Simulation summary

Compound & System & Theory & Remark & Si 2p core-level shift with respect to the mean binding energy in the silicon interior [eV] \\
\hline
SiO2/Si(001) stack (structure 4) & Si atom (bonded to 4 O at 1.60 to 1.62 Å; 6.0 Å into the amorphous SiO2 from the interface) in a stack & HSE06 ΔSCF & atoms' shifts narrowly missed their lab check; one small model of the interface; the frozen core made Si's shifts 12% too large in test molecules; includes this model's interface dipole & 3.94 \\